* (2×2)-O/Ru(0001) (0.25 ML, hcp hollow), intact adsorbed N2H4, 0.99 nm⁻² coverage: r2SCAN on r2SCAN+rVV10 geometries work function of the adsorbate-covered surface 4.78 eV